Simulation summary

Compound  Space group  Method  Mean density of states in a window of roughly ±0.2 eV centred on EF [states/eV per atom]
Pt5Zn3  Cmmm, no. 65  MS0  0.494